- ZnTa2O6 in P42/mnm, (100) surface, 7.1 Å film: GW (G0W0 from r2SCAN) calculated smallest valence-to-conduction band gap at the same k-point 5.984 eV; vs measured: bulk ZnTa2O6 (Pbcn): band gap 4.36 eV
- Mg4La5Ag in P4/mmm, tetragonal: HSE electronic density of states near the Fermi level (within about 0.4 eV) 0.844 states/eV per atom
- BaPtGa3 in C2/c, monoclinic: GGA-PBEsol electronic density of states near the Fermi level (within about 0.4 eV) 0.443 states/eV per atom
- PbVAsO6 in P312, trigonal, neutral Va_{O} center, 27-site supercell: r²SCAN net μ_spin per cell 2 Bohr magnetons, highest spin magnetic moment among all atomic sites 0.793 Bohr magnetons
- InGa5P3Sb3 in P1, triclinic, neutral Sb_{Ga} center (site 5 of 5), 24 atoms per supercell, pure elements as reference: GGA-PBEsol ΔE_f 1.79 eV
- Cd2Zn3S2Se3 in Imm2, (100) surface, 8.0 Å film: BEEF-vdW E_vac − E_CBM 4.32 eV
- (0 0 1)-oriented Sr2CrN3 surface in P-1, triclinic, t_film = 6.0 Å: TASK E_vac − E_CBM 0.94 eV
- HfTi2Ga2 in P4/mbm, (100) surface, 10.8 Å film: HISS electron work function 4.09 eV
- HfTaFe4 in F-43m, neutral Ta vacancy, 24-atom cell, from the pure elements: optB86b-vdW (remark: doubtful: it includes the strain energy of another functional's geometry) ΔE_f 3.00 eV
- CuF3 in C2/m, monoclinic, 2D sheet, 2L: HISS ionisation energy 12.73 eV
- Ca2FeRu3Si2P2 in C2, monoclinic: PET-OMat-S (machine-learned potential) formation energy per atom -0.79 eV per atom
- (11-20)-oriented Sr2Au2PAs surface in P-6m2, hexagonal, t_film = 6.6 Å: sX-LDA (remark: doubtful: the gap is so narrow that the bands may be crossed or inverted) calculated band-gap energy 0.11 eV
- NaMg2AlS4 in I-42m, tetragonal, Si_{Al} center, site fraction 1/8: r²SCAN calculated largest energy gap near the Fermi level 3.368 eV, calculated ε(lowest unoccupied) − ε(highest occupied) 0.346 eV
- AgGeSiP3 in P1, triclinic: r²SCAN θ_D from the mean sound velocity 386.7 K
- (1 1 0)-oriented MnP-type PdSn surface, t_film = 9.9 Å: GGA-PBEsol electron work function 4.47 eV
- ScPd, film with its surfaces parallel to the (110) planes, thickness of about 9 Å, with substitution of the outermost Sc by Zr: HSE electron work function 2.90 eV
- (0 1 0)-oriented K2AgAuS2 surface in C2/m, monoclinic, t_film = 9.5 Å: HSE ionisation energy 5.03 eV
- cubic BaSnO3 in Pm-3m, cubic, Li_{Sn} center, site fraction 1/8: r²SCAN substitution energy 5.85 eV
- SrLaAsS in R3m: r²SCAN direction-averaged hole mass m_h (harmonic mean) 0.619 mₑ
- NaSe2 in I-42d, Sr substituting for Na (site 1 of 2), 1 in 16: HSE (remark: doubtful: it includes the strain energy of another functional's geometry) substitution energy -1.26 eV
- C15 PuAl2, neutral Vac_{Al} center, 24-site supercell, μ_Pu at the Pu-rich limit: AM05 (remark: doubtful: it includes the strain energy of another functional's geometry) ΔE_f 0.38 eV
- MgAu3Cu in C2/c, monoclinic, Li_{Mg} center, site fraction 1/6: WC (remark: doubtful: it includes the strain energy of another functional's geometry) substitution energy 0.24 eV
- CrRh8, film with its surfaces parallel to the (100) planes, roughly 8 Å in thickness, corresponding to a {110} face of the cubic parent: GGA-PBEsol a-axis length 3.748 Å, unit cell dimension b 7.978 Å, ⟨d_NN⟩ 2.545 Å, separation of the outermost nuclei along the surface normal 6.490 Å
- Sn5Ge5Si6 in Cm: PBEsol+D3 (remark: doubtful: it includes the strain energy of another functional's geometry) formation energy per atom 0.13 eV per atom